Simulation summary

| Crystal | Space group | Case | Method | Remark | Result | measured |
|---|---|---|---|---|---|---|
| CeAlSn | I41md | -2.4% biaxial strain in the (001) plane, other dimensions held | PBEsol | - | theoretical bandgap 0.0 eV | - |
| zirconium dioxide | P4$_2$/nmc | - | PBEsol | - | bulk modulus 191 GPa | ZrO2 (ZrO2 type, 7-coordinated, P21/c): bulk modulus = 210 GPa |
| scandium indium aluminum nitride (ScInAl$_2$N$_4$) | P2/m | +1.2% shear strain between [001] and [010] | WC | - | theoretical bandgap 1.8 eV | - |
| B2 LaMg | - | - | vdW-DF-cx | without LO-TO splitting | highest Γ-point phonon frequency 210 cm-1 | - |
| CsRbNaScF6 | P42/mmc | - | PBEsol | - | heat of formation -3.3 eV per atom | - |
| copper cobalt oxide (Cu$_6$CoO$_4$) | P4$_2$/nmc | - | PBE+U | - | maximum site-projected spin moment 2.650 Bohr magnetons | - |
| indium copper oxide (In$_3$Cu$_5$O$_4$) | Cm | at 4.5 GPa | r2SCAN | - | mean atomic volume 15 Å³/atom | - |
| HfVSiGe | Pmm2 | - | PBE | - | heat of formation -0.3 eV per atom | - |
| cadmium lead oxide (CdPbO$_2$) | P4mm | at 1 GPa | r2SCAN+rVV10 | doubtful | harmonic mean of the directional hole effective masses 0.689 m_e | - |
| zirconium molybdenum sulfide (ZrMoS$_4$) | P$\bar{6}$m2 | - | GFN1-xTB (tight binding) | doubtful: it relaxed to a cell whose proportions differ from the given one's by over 8% | C$_{33}$ 75.83 GPa; C$_{44}$ 7.35 GPa | - |
| Ge1 O8 Si3 | C2/m | +2% biaxial strain in the (100) plane, other dimensions held | HSE06@PBE | - | theoretical smallest direct gap 5.282 eV | - |
| Bi2 I2 Mn1 P2 | R$\bar{3}$m | - | rev-vdW-DF2 | doubtful | DOS within ~0.2 eV of E$_F$ 0.153 states/eV per atom; spin polarization around the Fermi energy -15.45 % | - |
| CrTiNbN3 | P3m1 | - | PET-OMat-S (machine-learned potential) | - | mean atomic volume 10 Å³/atom | - |
| Co-Cu compound CoCu | P$\bar{6}$m2 | +1.6% biaxial strain in the (10-10) plane | LDA | - | total magnetic moment per atom 0.8 μB per atom | - |
| rock-salt HfN | Fm-3m | +1.5% biaxial strain in the (001) plane | PBE | - | DOS within ~0.2 eV of E$_F$ 0.322 states/eV per atom; avg. Fermi velocity v$_F$ 10.30 10⁵ m/s; strain energy 10.10 meV/atom; average in-plane stress (σ$_{xx}$ + σ$_{yy}$)/2 (tensile > 0) 8.752 GPa | - |
| As1 Ga1 In1 N1 | R3m | -1.2% biaxial strain in the (0001) plane | PBE | - | DOS within ~0.2 eV of E$_F$ 0.317 states/eV per atom; strain energy 1.179 meV/atom; average in-plane stress (σ$_{xx}$ + σ$_{yy}$)/2 (tensile > 0) -0.855 GPa | - |
| mercury tin nitride (HgSnN$_2$) | R3m | -2.4% uniaxial strain along [11-20] | PBEsol | - | theoretical bandgap 0.0 eV | - |
| S1 Se3 Sn2 | Cm | - | LDA | - | mean atomic volume 24 Å³/atom | - |
| Al1 As2 In3 P2 | Cm | - | vdW-DF-C09 | - | heat of formation -0.3 eV per atom | - |
| TaVN2 | P-6 | - | PET-OMAD-S (machine-learned potential) | - | mean atomic volume 10 Å³/atom | - |
| manganese gold gallium carbide (Mn$_6$AuGaC$_2$) | P4/mmm | - | PBE | - | heat of formation -0.1 eV per atom | - |
| Ta2Nb3C5 | R-3m | -0.5% biaxial strain in the (0001) plane | PBE | - | theoretical bandgap 0.0 eV | - |
| magnesium zinc oxide (Mg$_2$Zn$_5$O$_7$) | R3m | - | rigid-ion Morse (force field) | - | C$_{44}$ 30.78 GPa; Hill-averaged Poisson ratio 0.385; polycrystalline P-wave velocity 6.212 km/s; polycrystalline transverse sound velocity 2.689 km/s; θ$_D$ from the mean sound velocity 397.5 K | - |
| Cd2 Se1 Te1 | F$\bar{4}$3m | - | PET-MAD-S 1.6+D3(BJ) (machine-learned potential) | - | mean atomic volume 31 Å³/atom | - |